Calculated properties

| formula | functional | remark | result |
|---|---|---|---|
| film of cubic BaSnO₃(100) on tetragonal BaTiO₃(100) | r2SCAN+rVV10 | - | ideal work of separation (W_sep) 2.77 J/m²; shortest distance across the interface 1.98 Å; interfacial dipole -3.12 eV |
| Fm-3m MgO(100) on R-3m GeSb2Te4(0001) | r2SCAN+rVV10 | - | ideal work of separation (W_sep) 0.323 J/m²; shortest distance across the interface 3.38 Å; interfacial dipole -0.0824 eV |
| cubic ZnSe(110) grown on mullite-type Bi₂Al₄O₉(100), fit 2 | r2SCAN+rVV10 with HSE06 band edges | - | valence band step from the substrate to the film 1.56 eV; conduction band step from the substrate to the film 0.0412 eV |
| TiN(100) contact to ML SnSe | r2SCAN+rVV10 | the sheet didn't stay whole | energy per unit area to separate the interface into unrelaxed slabs 1.02 J/m²; interlayer distance 2.83 Å; WF of the contact 2.83 eV; vacuum level (VL) shift due to the added sheet 0.496 eV |
| cubic CaF₂(111) grown on orthorhombic K₂PtS₂(011) | r2SCAN+rVV10 with HSE06 band edges | - | valence band step from the substrate to the film -5.30 eV; conduction band step from the substrate to the film 1.79 eV |
| Fm-3m Au(111) on R-3c IrF3(0001) | r2SCAN+rVV10 | - | shortest distance across the interface 2.55 Å |
| cubic KBr(110) grown on cubic CdTe(110), fit 2 | r2SCAN+rVV10 with HSE06 band edges | - | valence band step from the substrate to the film -2.38 eV; conduction band step from the substrate to the film 1.84 eV |
| P-421c Pd4Se(100) on R-3c GaF3(10-11) | r2SCAN+rVV10 with HSE06 band edges | this method failed a lab check: a barrier's change between two metals on one substrate | n-type Schottky barrier height 2.86 eV; p-type Schottky barrier height 4.90 eV |